Compound	Symmetry	Functional	Remark	E_form [eV/atom]	lab value
TaIrAl	Imma, #74	HSE06	-	-0.7	-
MgIn₂Se₂S₂	P1, #1	GGA-PBEsol	-	-0.8	-
LaMgPtGe₂	I4̄m2, #119	SOGGA11	-	-0.9	-
ScGaCO	R3̄m, #166	GGA-PBEsol	-	-1.4	-
TaZnAl₂	P4/mmm, #123	r²SCAN+rVV10	-	-0.2	-
Ca₂ScTaO₆	R3̄, #148	LDA	doubtful: it includes the strain energy of another functional's geometry	-3.6	-
LaAgSb	P-6m2	HSE06	-	-0.9	-
Ta2WNi	P4/mmm	SevenNet-l3i5 (machine-learned potential)	-	-0.2	-
Ti2AlSiGe	Imm2	PET-OMat-S (machine-learned potential)	-	-0.5	-
VNi₂Si₂	I4/mmm, #139	r²SCAN	-	-0.4	-
LiNbRhTl	F4̄3m, #216	MS-B86bl	-	-0.2	-
LuHBr₂	P6₃/mmc, #194	r²SCAN+D3(BJ)	-	-1.8	-
ZnTa2O6	C2/m	AM05	doubtful: it includes the strain energy of another functional's geometry	-2.4	-
PbMg4Te3Se2	C2/m	SOGGA	-	-0.8	-
LaLuPt₂	Amm2, #38	r²SCAN	-	-1.3	-
Ba₃SiS₄O	R3m, #160	LDA	-	-2.2	-
r-BS	-	r²SCAN+D4	-	-0.5	-
YCr₂Ga₂C	P4/mmm, #123	rSCAN	doubtful: it includes the strain energy of another functional's geometry	-0.4	-
HfZrTi₂N₄	I4/mmm, #139	PET-OMAD-S (machine-learned potential)	-	-1.9	-
tetragonal LaVO₄	I4₁/amd, #141	SCAN	doubtful: it includes the strain energy of another functional's geometry	-3.3	-
HfTiWSi₆	P2, #3	PET-OMAD-S (machine-learned potential)	-	-0.5	-
Sn₅C₃	R3m, #160	r²SCAN	-	0.6	-
NaHS	P21/m	r²SCAN+D3(BJ)	-	-0.9	NaHS (R-3m): formation enthalpy = -237.23 kJ/mol (298 K)
Zr₂TiRh	P4/mmm, #123	LDA	-	-0.4	-
Sc₃AlO	P6₃/mmc, #194	HSE06	-	-1.5	-
TaNi₂Si₂	I4/mmm, #139	r²SCAN+rVV10	-	-0.5	-
ScAlTe3	P21/m	HSE06	-	-0.9	-
Zr₅TaSi₄	P4/m, #83	LDA	-	-0.9	-
CsHTe3	P21	r²SCAN+SOC	-	-0.4	-
HfAuCuZn	F-43m	optB86b-vdW	-	-0.3	-
Mg3Cu4Al	P4/mmm	optB86b-vdW	-	-0.1	-
InGaAl₆N₈	P3m1, #156	PET-MAD-S 1.6 (machine-learned potential)	-	-1.3	-